Simulation summary

At the r²SCAN level, V5Cr3 (space group P4/mmm) shows a density of 6.75 g/cm³, an energy above competing phases of 20 meV/atom, a cohesive energy of 4.21 eV/atom and a states at Fermi level of 0.99 per eV per atom.
At the r²SCAN level, CuAlSeS (space group I212121) shows a density of 4.20 g/cm³, an energy above competing phases of 9 meV/atom and a cohesive energy of 4.10 eV/atom.